Simulation summary

Compound & Case & Theory & Remark & Result \\
\hline
H3PO4-assisted Si(NH2)2F-NHSiH3 + H2O reaction (aqueous Si–N cleavage, silicon nitride cluster model) & 3 added explicit waters, c(etchant) = 1 mol/L, along the associative path & ωB97M-V/C-PCM//B3LYP-D4 & this method missed its lab check & Gibbs free energy of association of the separated reactants into the reactant complex at 25 °C 20.3 kJ/mol; free energy of the Si–O bond-forming transition state TS1 relative to the isolated reactants at 25 °C 28.5 kJ/mol; ΔG(INT1, adduct) at 25 °C relative to separated reactants -9.2 kJ/mol; relative Gibbs energy of TS2 (2 H transfers, 25 °C, separated reactants = 0) 8.9 kJ/mol; Gibbs free energy change from the separated reactants to the second intermediate, an adduct, at 25 °C -49.5 kJ/mol; free-energy change at 25 °C on going from the isolated reactants to the third transition state (formation of the Si-O bond) -24.7 kJ/mol \\
SiH(GeH3)(SiH3)-SiH3/OH⁻ etch reaction (SiGe cluster model, Si-Si bond breaking, aqueous) & 3 added explicit waters, c(etchant) = 1 mol/L, along the associative path & r²SCAN-D4/SMD//B3LYP-D4 & this method missed its lab check & Gibbs free energy of association of the separated reactants into the reactant complex at 25 °C 33.9 kJ/mol; free energy of the Si–O bond-forming transition state TS1 relative to the isolated reactants at 25 °C 51.3 kJ/mol; ΔG(INT1, adduct) at 25 °C relative to separated reactants 28.8 kJ/mol; ΔG(TS2, Si–Si cleavage) vs. separated reactants at 25 °C 66.6 kJ/mol; free energy of intermediate 2, with the bond cleaved and a new group on the centre, relative to the isolated reactants at 25 °C 48.3 kJ/mol; relative free energy of the product complex (PC) at 25 °C, with the sum of the isolated reactants set to zero -50.7 kJ/mol \\
aqueous H2O2 oxidation of the Si–H bond in the SiGe model cluster Si(GeH3)(OH)2–H & 3 additional explicit water molecules, 1 M etchant, stepwise oxidation & PBE0-D3(BJ)/SMD//B3LYP-D4 & this method missed its lab check & Gibbs free energy of association of the separated reactants into the reactant complex at 25 °C 15.3 kJ/mol; Gibbs free energy of the intermediate (adduct) relative to the separated reactants at 25 °C 74.9 kJ/mol; ΔG(25 °C) for separated reactants → TS2 (Si–H and O–O cleavage with H–O formation and H transfer) 101.4 kJ/mol; relative free energy of the product complex (PC) at 25 °C, with the sum of the isolated reactants set to zero -435.7 kJ/mol \\
aqueous Ge-Si scission with H3PO4 as the etching species (GeH2(SiH3)-SiH3 cluster for SiGe) & with 3 extra water molecules treated explicitly, 1 mol L⁻¹ etchant, direct pathway involving no adduct & r²SCAN-D4/SMD//B3LYP-D4 & this method missed its lab check & Gibbs free energy of association of the separated reactants into the reactant complex at 25 °C 30.8 kJ/mol; ΔG(TS) vs. isolated reactants at 25 °C (Ge–O formation, Ge–Si scission, 3 H transfers) 175.5 kJ/mol; relative free energy of the product complex (PC) at 25 °C, with the sum of the isolated reactants set to zero 21.0 kJ/mol \\
the aqueous cleavage of the Ge-Si bond of Ge(SiH3)(OH)2-SiH3 (a cluster model of SiGe) by acid hydrolysis with H3O⁺ & 3 further explicit waters, etchant at 1 mol/L, direct path with no adduct & ωB97M-V/SMD//B3LYP-D4 & this method missed its lab check; probably too high, as the hydronium must stay beside the bond & Gibbs free energy of association of the separated reactants into the reactant complex at 25 °C 20.4 kJ/mol; ΔG(TS) vs. isolated reactants at 25 °C (Ge–O formation, Ge–Si scission, 3 H transfers) 193.7 kJ/mol; relative free energy of the product complex (PC) at 25 °C, with the sum of the isolated reactants set to zero -0.1 kJ/mol \\
Si–Si bond cleavage by aqueous OH⁻ at the (111)-like Si(OH)-Si corner site of the H-terminated Si10 cage cluster & with 3 extra water molecules treated explicitly, 1 mol L⁻¹ etchant, direct pathway involving no adduct & r²SCAN-D4/SMD//B3LYP-D4 & this method missed its lab check & Gibbs free energy of association of the separated reactants into the reactant complex at 25 °C -24.2 kJ/mol; G_rel of TS1 (Si-O formation, Si-Si scission, H transfer, T = 25 °C, isolated reactants as zero) 58.6 kJ/mol; ΔG(INT) relative to isolated reactants (bond cleaved, new group on central atom, T = 25 °C) 4.7 kJ/mol; Gibbs free energy of the second transition state (H transfer) relative to the separated reactants at 25 °C 2.8 kJ/mol; relative free energy of the product complex (PC) at 25 °C, with the sum of the isolated reactants set to zero -75.6 kJ/mol \\
aqueous-phase HF2⁻ attack cleaving the Si–O linkage of a Si(OH)3-OAs(OH)2 cluster representing arsenic-doped oxide & 3 added explicit waters, c(etchant) = 1 mol/L, along the associative path & r²SCAN-D4/SMD//B3LYP-D4 & this method missed its lab check & Gibbs free energy of association of the separated reactants into the reactant complex at 25 °C -1.4 kJ/mol; ΔG at 25 °C from the separated reactants to the first transition state (Si–F bond formation with hydrogen transfer) 38.6 kJ/mol; ΔG(INT1, adduct) at 25 °C relative to separated reactants 19.7 kJ/mol; Gibbs free energy of the second transition state (H transfer) relative to the separated reactants at 25 °C 24.3 kJ/mol; Gibbs free energy change from the separated reactants to the second intermediate, an adduct, at 25 °C 24.6 kJ/mol; ΔG(separated reactants → Si-O cleavage TS3) at 25 °C 25.1 kJ/mol \\
aqueous cleavage of the Si-N bond of Si(OH)2-NH in the ring Si(OH)2NH(SiH2NH) (a cluster model of silicon nitride) by HF with H3O⁺ & 3 additional explicit water molecules, 1 M preassociated etchant, associative pathway & PBE0-D3(BJ)/SMD//B3LYP-D4 & this method missed its lab check & Gibbs free energy of association of the separated reactants into the reactant complex at 25 °C -12.7 kJ/mol; Gibbs free energy of the intermediate (adduct) relative to the separated reactants at 25 °C -71.0 kJ/mol; free energy of the second transition state (Si–N bond breaking) relative to the isolated reactants at 25 °C -66.8 kJ/mol; relative free energy of the product complex (PC) at 25 °C, with the sum of the isolated reactants set to zero -139.0 kJ/mol \\
Si-O bond breaking by H2O in the water-solvated SiF3-OSiF3 cluster model of SiO2 & model with 3 extra explicit waters, reacting associatively in pure water & PBE0-D3(BJ)/SMD//B3LYP-D4 & this method missed its lab check & Gibbs free energy of association of the separated reactants into the reactant complex at 25 °C 20.8 kJ/mol; free energy of the Si–O bond-forming transition state TS1 relative to the isolated reactants at 25 °C 24.2 kJ/mol; ΔG(INT1, adduct) at 25 °C relative to separated reactants -8.2 kJ/mol; Gibbs free energy change from the separated reactants to the second intermediate, an adduct, at 25 °C -7.9 kJ/mol; ΔG‡ for Si-O cleavage with H transfer via TS3 measured from the separated reactants at 25 °C 15.4 kJ/mol; relative free energy of the product complex (PC) at 25 °C, with the sum of the isolated reactants set to zero -0.5 kJ/mol \\
aqueous reaction Si(OH)2F-OH + HF (Si-O bond cleavage) & 3 added explicit waters, c(etchant) = 1 mol/L, along the associative path & PBE0-D3(BJ)/SMD//B3LYP-D4 & this method missed its lab check & Gibbs free energy of association of the separated reactants into the reactant complex at 25 °C 9.1 kJ/mol; Gibbs energy change at 25 °C on going from the separated reactants to transition state 1 (Si-F formation accompanied by 2 H transfers) 39.8 kJ/mol; ΔG(INT1, adduct) at 25 °C relative to separated reactants 24.2 kJ/mol; Gibbs free energy change from the separated reactants to the second intermediate, an adduct, at 25 °C 16.2 kJ/mol; ΔG(separated reactants → Si-O cleavage TS3) at 25 °C 25.6 kJ/mol; relative free energy of the product complex (PC) at 25 °C, with the sum of the isolated reactants set to zero -3.1 kJ/mol \\
SiH(SiH3)2–Br + HF reaction in water (Si–Br cleavage, cluster model of Si following a halogen etch) & with 3 extra water molecules treated explicitly, 1 mol L⁻¹ etchant, direct pathway involving no adduct & r²SCAN-D4/SMD//B3LYP-D4 & this method missed its lab check & Gibbs free energy of association of the separated reactants into the reactant complex at 25 °C 31.4 kJ/mol; relative free energy of the product complex (PC) at 25 °C, with the sum of the isolated reactants set to zero -16.4 kJ/mol \\
wet-etch reaction in which aqueous F⁻ breaks the Si-H bond of a SiH(GeH3)F-H cluster modeling SiGe & 3 added explicit waters, c(etchant) = 1 mol/L, along the associative path & ωB97M-V/SMD//B3LYP-D4 & this method missed its lab check & Gibbs free energy of association of the separated reactants into the reactant complex at 25 °C 40.2 kJ/mol; Gibbs free energy of the intermediate (adduct) relative to the separated reactants at 25 °C -0.7 kJ/mol; Gibbs energy of the second transition state relative to the separated reactants (Si-O forms, Si-H breaks and 2 H transfers, 25 °C) 94.8 kJ/mol; relative free energy of the product complex (PC) at 25 °C, with the sum of the isolated reactants set to zero -84.9 kJ/mol \\
aqueous Ge-Si oxidation by CH3CO3H (SiGe cluster model: GeH2(OH)-SiH3) & 3 additional explicit water molecules, 1 M etchant, stepwise oxidation & PBE0-D3(BJ)/SMD//B3LYP-D4 & this method missed its lab check & Gibbs free energy of association of the separated reactants into the reactant complex at 25 °C 18.7 kJ/mol; free energy of the Si–O bond-forming transition state TS1 relative to the isolated reactants at 25 °C 73.5 kJ/mol; relative Gibbs energy of the intermediate (bond unbroken, 25 °C, separated reactants = 0) 56.6 kJ/mol; Gibbs energy of the second transition state relative to the separated reactants (Ge-O forms, Ge-Si breaks, O-O breaks and 2 H transfers, 25 °C) 67.1 kJ/mol; relative free energy of the product complex (PC) at 25 °C, with the sum of the isolated reactants set to zero -418.3 kJ/mol \\
aqueous-phase rupture of the Si–O linkage in SiF3-OSiH3, a cluster mimicking SiO2, by OH⁻ in the presence of N(CH3)4⁺ & 3 additional explicit water molecules, 1 M preassociated etchant, associative pathway & ωB97M-V/SMD//B3LYP-D4 & this method missed its lab check & Gibbs free energy of association of the separated reactants into the reactant complex at 25 °C 30.2 kJ/mol; ΔG(INT1, adduct) at 25 °C relative to separated reactants -84.5 kJ/mol; G_rel(TS2) at 25 °C (Si–O bond making, isolated reactants = 0) -50.6 kJ/mol; Gibbs free energy change from the separated reactants to the second intermediate, an adduct, at 25 °C -58.7 kJ/mol; G_rel of the 3rd TS (2 H transfers, T = 25 °C, separated reactants as reference) -12.7 kJ/mol; relative Gibbs energy of intermediate 3 (adduct, 25 °C, separated reactants = 0) -35.7 kJ/mol \\
breaking of the Sc-N bond in a cluster model of ScN, Sc(OH)2(H2O)-NHSc(OH)2(H2O), on reaction with HF2⁻ in the aqueous phase & explicit solvation by 3 further H2O, 1 mol dm⁻³ etchant, mechanism in which the metal first coordinates the new ligand & r²SCAN-D4/SMD//B3LYP-D4 & this method missed its lab check; includes the metal's uptake of water; the metal may hold too few waters; forms with a further bridge, which can be much lower, were left out & Gibbs free energy of association of the separated reactants into the reactant complex at 25 °C -78.1 kJ/mol; free energy of the Sc–F bond-forming transition state TS1 relative to the isolated reactants at 25 °C -58.5 kJ/mol; relative Gibbs energy of intermediate 1 (bond intact, new group other than H2O on the metal center, 25 °C, separated reactants = 0) -109.7 kJ/mol; G_rel(TS2) at 25 °C (Sc–F bond making, isolated reactants = 0) -67.6 kJ/mol; relative Gibbs energy ΔG of INT2 (bond uncleaved, incoming non-water group bound to the metal, 25 °C, separated reactants as zero) -128.6 kJ/mol; ΔG‡ for Sc-N cleavage with H transfer via TS3 measured from the separated reactants at 25 °C -85.8 kJ/mol \\
aqueous cleavage of the Si-O bond of SiF2-O in the ring SiF2O(SiH2O)2 (a cluster model of strained SiO2) by F⁻ & 3 added explicit waters, c(etchant) = 1 mol/L, along the associative path & r²SCAN-D4/SMD//B3LYP-D4 & this method missed its lab check & Gibbs free energy of association of the separated reactants into the reactant complex at 25 °C 8.8 kJ/mol; ΔG(INT1, adduct) at 25 °C relative to separated reactants -6.5 kJ/mol; G_rel(TS2) at 25 °C (Si–O bond making, isolated reactants = 0) 4.5 kJ/mol; Gibbs free energy change from the separated reactants to the second intermediate, an adduct, at 25 °C -12.6 kJ/mol; Gibbs free energy of the third transition state (Si–O cleavage with 3 H transfers) relative to the separated reactants at 25 °C 13.4 kJ/mol; relative free energy of the product complex (PC) at 25 °C, with the sum of the isolated reactants set to zero -32.4 kJ/mol \\